Formula & Symmetry & Case & Theory & Remark & Result \\
\hline
botallackite (Cu2(OH)3Cl) & - & calculated at 300 K & r2SCAN+rVV10 & - & median speed (heat carriers along the worst direction) 1.7 km/s; median lifetime (heat carriers along the worst direction) 16 ps \\
cubic C (100)/orthorhombic BaTiO3 (100) stack & - & - & r2SCAN+rVV10 with HSE06 band edges & - & valence offset (film less substrate) 2.48 eV; conduction offset (film less substrate) 4.27 eV \\
ZnO & F-43m & Al on Zn's site, in the growth that favours it most & r2SCAN with HSE06 band edges & further charges may be stable & formation energy with Fermi level at valence band top (charge 0) 0.20 eV \\
La6CoRh2Pt & R3 & - & DFT-r2SCAN & - & field gradient Vzz (Pt) -13.8 ×10²¹ V/m²; field gradient's asymmetry (Pt) 0.00 \\
NaAuSnTe2 & P2/c & - & r2SCAN+rVV10 & - & quadrupole coupling size (Au) 406 MHz; highest NQR line (Au) 224 MHz \\
Li3VO4 & Pmn2_1 & calculated at 600 K & DFT-r2SCAN & - & four phonon percent of heat carrying phonons scattering 17 \\
Co2AuTa4Se12 & C2/m & - & r2SCAN+rVV10 & - & field gradient Vzz (Au) 15.0 ×10²¹ V/m²; field gradient's asymmetry (Au) 0.11 \\
Y2IrO6 & P21/c & 193Ir Mössbauer spectrum & DFT-r2SCAN & - & quadrupole splitting (Ir) -1.28 mm/s; field gradient Vzz (Ir) -8.10 ×10²¹ V/m²; field gradient's asymmetry (Ir) 0.38 \\